Calculated properties

HSE06 on r2SCAN geometries predicts that an O atom (bonded to 1 In and 2 Ga at 1.84 to 2.11 Å) in non-crystalline In-Ga oxide of metal composition In:Ga = 1:1 (melt-quench model no. 1, without defects) (remark: such values missed their lab check; a learned potential made the glass) has a nuclear quadrupole coupling constant C_Q of ¹⁷O of 5.43 MHz.
PBEsol on r2SCAN geometries predicts that Al interstitial migration in tantalum carbide (TaC) in #225 (remark: not checked against measurements) has a migration barrier in all three dimensions of 2.47 eV and a formation energy of the highest transition state for Al migration, referenced to bulk Al of 10.72 eV.
r2SCAN+rVV10 gives Hf-substituted perovskite SrTiO₃ (1 Hf on Ti sites per 4 formula units) (P1 film in (001) orientation, strained +2% along both in-plane directions) (remark: not checked against measurements; for one orientation of the dopants) a maximum O displacement from the ideal position of 0.28 Å.
PBEsol predicts that the band of the antisymmetric Mo-F stretch of F bonded to Mo (2 modes per cell) at the reacting site after the step N-MoF5* + N2H4 → N-MoF4(NHNH2)* + HF (earlier: MoF6 binds at N-H and loses F as HF; one surface proton had also moved) on β-Si₃N₄(0001) surface terminated with 6.0 NH₂ and 6.0 NH per nm² (1.5 nm² per periodic cell) (remark: such values missed their lab check in r2SCAN+rVV10; the product may have lower forms; less sure, as it couples to atoms that were held) has a harmonic freq. (intensity-weighted avg.) of 490 cm-1.
HISS predicts that a Ge vacancy near the interface of SiO2 on Si0.75Ge0.25(001) strained to Si (2.1 Å into the Si0.75Ge0.25 from interface 1, at a site bonded to 1 Ge + 3 Si) (remark: one site in one model; the defect moves or rebonds away from this site; includes a wider rearrangement of the stack; not converged with the cell's size; the same calculation in HSE06 missed its lab check) has an effective U for charge state +1 of 0.27 eV.
LAK on r2SCAN geometries gives an O atom (neighbours Ga at 1.81 Å (which has 4 O), Ga at 1.83 Å (4 O), Zn at 2.04 Å (4 O); 2.28 Å from the defect) at an O vacancy (charge +2; the missing O was bonded to 1 Ga and 3 Zn; nearest metals Zn at 2.0 Å, Zn at 2.3 Å, Zn at 2.5 Å, Ga at 3.2 Å and Ga at 3.2 Å) in non-crystalline Ga-Zn oxide of metal composition Ga:Zn = 1:1 (remark: such values missed their lab check; a learned potential made the glass; includes a lasting rearrangement of the glass) a nuclear quadrupole coupling constant C_Q of ¹⁷O of 5.32 MHz and an asymmetry parameter η of the electric field gradient tensor of 0.51.
PBEsol ΔSCF on r2SCAN+rVV10 geometries predicts that a surface Co atom (bonded to 9 Co, and to Pt of the adsorbate; 0.1 Å below the adsorbate-free surface's top heavy atom) beside reacted Pt(MeCp)Me3 (split into C7H10Pt (on Co) and 2 × CH3 (on Co)) on clean Co(0001) surface (coverage 1.19 × 10¹⁴ cm⁻²) (remark: its lab check passed, but had no case like this; its calibration, in a metal, may not carry over; other products may be lower; about the mean of a spin-split line) has a Co 2p3/2 core-level binding energy relative to E_F (calibrated against one experimental peak) of 778.35 eV.
PBEsol on rescaled r2SCAN geometries predicts that a free-standing 1.71 nm diameter [100] nanowire of NiAl in Pm-3m (56 atoms per repeat, as Al28Ni28) has a g(E_F), electronic density of states per atom at the Fermi level of 0.536 states/(eV atom).